Ir<sub>4</sub>Nb<sub>3</sub>Ru<sub>5</sub> [Pmmm]
functional: r2SCAN+rVV10
formation energy: -0.42 eV/atom

ZrNi4S4 [I-42m]
functional: AM05
formation energy: -0.48 eV/atom

Cu<sub>2</sub>IrSc<sub>4</sub>Zn [R-3m]
functional: r2SCAN+SOC
remark: doubtful: it includes the strain energy of another functional's geometry
formation energy: -0.56 eV/atom

AlAs<sub>3</sub>In<sub>2</sub> [I4/mmm]
functional: r2SCAN+rVV10
formation energy: -0.17 eV/atom

Cu<sub>4</sub>MoPt<sub>5</sub> [P4/mmm]
functional: SevenNet-0 (machine-learned potential)
formation energy: -0.23 eV/atom

C<sub>3</sub>SiVW [P3m1]
functional: RPA@r2SCAN
formation energy: 0.26 eV/atom

Cs2PtIClBr2 [Pm]
functional: r2SCAN+rVV10
formation energy: -1.49 eV/atom

S<sub>3</sub>Se<sub>3</sub>TiZr<sub>2</sub> [R3]
functional: rev-vdW-DF2
formation energy: -1.45 eV/atom